At the DD-PBE0 on HSE06 geometries level, substitutional P on the N site (P(N)) in wurtzite aluminium nitride (charge +1, spin 1/2, about C3v symmetry, nucleus: Al with 4 N at 1.88 to 1.90 Å, 3.63 Å from the atom with the most spin, mean of 6 alike) shows a ²⁷Al CQ of -2.04 MHz and a net spin within the atom's Voronoi cell of -0.001 electrons.
According to hybrid DFT (HSE06), C on O's site in alpha-Al2O3 (space group R-3c) (charge +1, spin 1/2, about C1 symmetry, nucleus: Al with 5 O at 1.87 to 2.02 Å and 1 C at 1.94 Å, 1.94 Å from the atom with the most spin) (remark: this charge is never the stable one) has a ²⁷Al CQ of -12.6 MHz, an electric field gradient asymmetry parameter of 0.30, a net spin within the atom's Voronoi cell of 0.000 electrons, a local s-channel spin population (PAW-sphere projection) of -0.004 electrons, a site-projected net spin of p character (PAW sphere) of -0.005 electrons and a d-orbital spin population in the atom's PAW sphere of 0.002 electrons.